Simulation summary

| Formula | Case | Functional | Remark | Result |
|---|---|---|---|---|
| monoclinic Ga2O3 | pair made of a Mg substitutional on Ga and a Mg substitutional on Ga, charge +1, spin 3/2, on the Ga site with 6 O at a mean 2.00 Å and the Ga site with 6 O at a mean 2.00 Å, about C1 symmetry, nucleus: O with 2 Ga at 1.91 to 2.10 Å and 1 Mg at 2.14 Å, 3.15 Å from the atom with the most spin | HSE | - | PAW-sphere p spin population of the atom 0.697 electrons |
| β-Si3N4(0001) with 6.0 NH2 and 6.0 NH per nm² | N atom (in Cl3H5HfN3Ti; bonded to 2 H and Hf; donating an H bond to N) of the adsorbed product of the step Hf-N-H* + TiCl4 → Hf-N-TiCl3* + HCl (earlier: HfCl4 binds at N-H and loses Cl as HCl, then NH3 replaces the grafted group's Cl with NH2, releasing HCl (three times)), coverage 0.67 per nm² | PBEsol ΔSCF on r²SCAN+rVV10 geometries | its lab check passed, but had no case like this; the product may have lower forms | E_B(N 1s) (adsorbate-free surface E_vac = 0, calibrated to one experimental line) 401.07 eV; ΔE_B(N 1s) relative to the substrate line 0.52 eV |
| aminated m-HfO2(001) (bridging NH2: 3.8 nm⁻², bridging OH: 3.8 nm⁻²) | gain peak (mostly the umbrella of CH3 bonded to Si) in the infrared difference spectrum (after less before, reacting groups only, field normal to the surface, 20 cm-1 line width) of the step N-H* + SiMe3(NMe2) → N-SiMe3* + HNMe2, computational cell 1.1 nm² in area | r²SCAN+rVV10 | not checked against measurements; the product may have lower forms | per-cell gain in infrared absorption intensity, given as that of one equally tall line 12 km/mol |
| reaction Al(CH3CH(CH2)CH3)3* → Al(CH3CH(CH2)CH3)2* + CH3CH(CH2)CH3* on Al-terminated RuAl(100) precovered with 1.9 tmm per nm² | 1.61 nm² cell, tmm: trimethylenemethane | RPBE//rev-vdW-DF2 | the clean surface was searched harder than the layer; it binds differently on the clean surface | transition-state destabilization relative to the clean surface, both energies referenced to the gas (positive = less stable) 1.63 eV |
| gaseous YCl3(PMe3)⁻ | doublet, anion of: trichloro(trimethylphosphine)yttrium | ωB97X-D3(BJ) | - | Hirshfeld-integrated spin density ρ_s on the PMe3 group 0.19 |
| vacuum-separated ZrO2 (001) slab containing 6 cation layers and constructed from the monoclinic structure (space group P21/c) | p(2×1), clean surfaces, 2 La on Zr sites plus 1 O vacancy per 54 Å², dopants one cation layer below the surface | LDA on r²SCAN+rVV10 geometries | not checked against measurements; includes a lasting rearrangement of the host | La dopant formation energy with hexagonal La2O3 as source and monoclinic ZrO2 as sink -0.317 eV per La; dopant-induced shift in the vacuum-level step ΔE_vac (dopant side minus far side) -0.46 eV |
| a-InGaZnO (In:Ga:Zn = 5:1:3) | O atom (bonded to 2 In, 1 Ga and 1 Zn; 3.07 Å from the defect) at an O vacancy with one H 2.5 Å away (charge -1; as H on metal; the missing O was bonded to 2 In, 1 Ga and 1 Zn; the metals nearest to the vacant site are In at 1.8 Å, In at 1.9 Å, In at 2.7 Å, In at 3.3 Å and Ga at 3.6 Å) | r²SCAN | such values missed their lab check; a learned potential made the glass; it may ionize in a larger cell; metals trap two of the electrons, and in HSE06 such forms are almost never as stable as charge +1 | electric quadrupole coupling constant C_Q of the O-17 nucleus -3.50 MHz; quadrupole asymmetry parameter η 0.56 |
| a-InGaZnO (In:Ga:Zn = 2:1:3) | In atom (with a share of the trapped electrons; neighbours O at 2.17, 2.21 and 2.23 Å; nearest metal Zn at 2.85 Å; 1.56 Å from the defect) at an O vacancy holding one H (charge -1; as H on metal; the missing O was bonded to 1 In and 3 Zn; nearest metals In at 1.6 Å, Zn at 2.0 Å, Zn at 2.0 Å, Zn at 2.2 Å and Zn at 3.1 Å) | r²SCAN | such values missed their lab check, which had only other elements; a learned potential made the glass; it may ionize in a larger cell; metals trap two of the electrons, and in HSE06 such forms are almost never as stable as charge +1 | ¹¹⁵In quadrupolar coupling constant C_Q -229 MHz; quadrupole asymmetry parameter η 0.65 |